Simulation summary

TASK gives oxygen vacancy near the Al2O3/Al0.25Ga0.75N(0001) interface (Ga-face (0001) Al0.25Ga0.75N/a-Al2O3 interface 1, site 3.6 Å into the Al2O3, bonded to 3 Al) (remark: one site in one model; a metastable level in HSE06; includes a wider rearrangement of the stack; not converged with the cell's size; the same calculation in HSE06 missed its lab check) a Fermi level position above the Al0.25Ga0.75N VBM where the stable charge state changes between +1 and 0 of 2.65 eV.